DFT results

Compound; Symmetry; Case; Functional; Remark; Maximum zone-center phonon frequency (no LO-TO splitting) [cm-1]
Ta6WPt; I4/mmm; -; DFT (PBEsol); without LO-TO splitting; 194
aluminum phosphide; P4_2/mnm; +3% biaxial strain in the (100) plane; DFT (r2SCAN); without LO-TO splitting; 439
MgCu4Sn; F-43m; -2% biaxial strain in the (001) plane; DFT (r2SCAN); without LO-TO splitting; 328
ordered PbGe0.5Sn0.5; P3m1; -0.8% biaxial strain in the (0001) plane; PET-OMat-S (machine-learned potential); without LO-TO splitting; 165
ordered PdGe0.5Si0.5; P4mm; -; PET-MAD-S 1.6 (machine-learned potential); without LO-TO splitting; 315
ordered PtS0.5SeTe0.5; P3m1; -; r2SCAN+rVV10; without LO-TO splitting; 300
ordered ZnS0.4Se0.2Te0.4; Cm; -2% biaxial strain in the (001) plane; Stillinger-Weber (force field); without LO-TO splitting; 441
Cs2ZnF5 (cesium zinc fluoride); P4/mmm; +2% biaxial strain in the (001) plane, other dimensions held; hybrid DFT (HSE06); without LO-TO splitting; 463